## NH<sub>2</sub>NH(ads) → NHNH(ads) + H(ads) on Ru(0001) at an O precoverage of 11.8 nm⁻², 1.02 nm² surface supercell
RPBE//rev-vdW-DF2 results
remark: not checked against measurements
Δ<sub>r</sub>E for separately adsorbed species: 1.02 eV